DFT results

Formula  Space group  Case  Functional  Remark  Result
MnP-type SnPd  -  -  r²SCAN  -  density of states within about 0.2 eV of the Fermi energy 0.234 states/eV per atom
TaW2Mo3  I4/mmm  -  GGA-PBEsol  without LO-TO splitting  highest Γ-point phonon frequency 262 cm⁻¹
Rb6H4ClF  #12  -  r²SCAN+D3(BJ)  without LO-TO splitting  highest Γ-point phonon frequency 750 cm⁻¹
FeCoPd2  #156  -  GGA-PBEsol  -  density of states within about 0.2 eV of the Fermi energy 1.171 states/eV per atom; mean carrier speed at the Fermi energy 2.595 10⁵ m/s; spin polarization near EF -63.31 %; largest local magnetic moment (spin contribution) 2.740 Bohr magnetons
UAg2Si2  I4/mmm  -  GGA-PBEsol  -  density of states within about 0.2 eV of the Fermi energy 1.468 states/eV per atom; spin polarization near EF 74.02 %; Hill shear modulus 56.73 GPa; modulus of elasticity (Hill average) 147.9 GPa; elastic stiffness c11 180.5 GPa; elastic stiffness c12 87.39 GPa
Pb2CdSnSe2S2  #6  -1.6% biaxial strain in the (100) plane  MACE-MPA-0 (machine-learned potential)  -  V/N 26 Å³ per atom
zinc-blende Si0.5Sn0.5  -  +1.5% biaxial strain in the (111) plane, other dimensions held  GFN1-xTB (tight binding)  -  energy difference ΔE with respect to the unstrained lattice 5.465 meV per atom; average in-plane normal stress (+ tensile, − compressive) 2.089 GPa
InAl4As4Sb  R3m  -  r²SCAN  -  V/N 25 Å³ per atom
Co2CuPtPd2Si6  #6  -  MACE-MPA-0 (machine-learned potential)  -  Hill shear modulus 34.16 GPa; modulus of elasticity (Hill average) 92.86 GPa; Poisson's ratio (Hill) 0.359; aggregate compressional wave velocity VP 4.622 km/s; transverse elastic wave velocity in the polycrystal 2.166 km/s; θD^el 298.3 K
Al4B3P7  Imm2  -  GGA-PBEsol  -  incompressibility 110 GPa
CdZnTe2  Pmn21  -  HSE06  -  energy relative to the ordered I-42d structure 4.095 meV per atom
C10H22MnN4O16P4  P-1  at 5 GPa  HSE06  -  largest local magnetic moment (spin contribution) 4.382 Bohr magnetons
SbGa3N4  #8  -  r²SCAN  -  hole eff. mass (directional harmonic avg.) 0.846 mₑ
ordered TiBr2.5Cl0.5  #38  -  r²SCAN+D3(BJ)  -  V/N 28 Å³ per atom
ScInAl2O6  #164  -  SevenNet-l3i5+D3(BJ) (machine-learned potential)  -  lowest zone-center optical phonon frequency (negative if imaginary) 110.0 cm⁻¹
LaIr3Ni2  P6/mmm  -  LDA+SOC  -  density of states within about 0.2 eV of the Fermi energy 0.929 states/eV per atom